First-principles data

| Crystal | Case | Method | Remark | log10 of the equilibrium fractional coverage by the intact molecule at 250 °C, ignoring reactions |
|---|---|---|---|---|
| amorphous SiO2 with 4.1 OH per nm² | tricarbonyl(2,3-dimethylbutadiene)ruthenium adsorbed on a full inhibitor layer of acetic acid (bound by AcOH + OH* → C2H3O2* + H2O; 3.4 per nm²), less one molecule per cell,, 1.45 nm² cell, gas at 10 Pa | transition-state theory on ωB97M-V//r²SCAN+rVV10 | not checked against measurements; one patch of a glass that a learned potential made; the slab has a lower form; with estimated vibrations | -7.9 |